LaLi₂NaP₂ in P3̄m1, trigonal, calculated at 600 K by DFT-r2SCAN -> lattice thermal conductivity within one 100 nm grain (a) 1.4 W/(m K), lattice thermal conductivity within one 100 nm grain (b) 1.4 W/(m K), lattice thermal conductivity within one 100 nm grain (c) 0.76 W/(m K)
La₂Se₃ in P2₁/m, monoclinic, calculated at 300 K by r²SCAN+rVV10 -> lattice thermal conductivity within one 100 nm grain (a) 1.6 W/(m K), lattice thermal conductivity within one 100 nm grain (b) 2.3 W/(m K), lattice thermal conductivity within one 100 nm grain (c) 1.3 W/(m K)
Er₂O₄SeSi in Pbcm, orthorhombic, calculated at 600 K by DFT-r2SCAN -> lattice thermal conductivity within one 100 nm grain (a) 1.2 W/(m K), lattice thermal conductivity within one 100 nm grain (b) 1.9 W/(m K), lattice thermal conductivity within one 100 nm grain (c) 1.2 W/(m K)
CrIrO₆Sn in P4₂nm, tetragonal, calculated at 600 K by r²SCAN+U -> lattice thermal conductivity within one 100 nm grain (a) 8.1 W/(m K), lattice thermal conductivity within one 100 nm grain (b) 8.1 W/(m K), lattice thermal conductivity within one 100 nm grain (c) 8.5 W/(m K)